compound; space group; system; functional; remark; result
Mn5Ni; P-62m; -; r2SCAN; doubtful: a missing or small moment may come from starting with too little spin, or none; formation enthalpy 0.40 eV per atom
ZnAlAsSe; R3m; -; r2SCAN; -; formation enthalpy -0.74 eV per atom
Cs₂FeCdC₆N₆; Fm3̄m; at a pressure of 8 GPa; PBEsol; -; frequency of the lowest Γ-point optical mode (negative values denote imaginary frequencies) -139.8 cm^-1
LaIrAl₃; I4mm; in the LaIrGa₃ lattice; HSE06; -; frequency of the lowest Γ-point optical mode (negative values denote imaginary frequencies) 67.93 cm^-1